DFT (LDA) gives AgTlTe [Cmcm] (remark: doubtful: it includes the strain energy of another functional's geometry) an energy relative to the Pnma phase of 9.30 meV atom⁻¹.

r²SCAN+D3(BJ)-ATM predicts that fluorite-type SnO2 [Fm-3m] has an energy relative to the Pnma phase of 104.5 meV atom⁻¹.